DFT results

## ZrO2 (space group C2/m), (010) surface, 16.3 Å film
HISS+SOC results
valence band maximum below the vacuum level: 8.13 eV

## AgPtSr6 (space group R-3, no. 148)
r2SCAN meta-GGA results
cell volume per atom: 45.3 Å3/atom